DFT results

PbGe (space group F-43m, no. 216), pressurized to 4.5 GPa by PBEsol (remark: doubtful) -> enthalpy difference with respect to the NiAs-type structure 133.2 meV atom⁻¹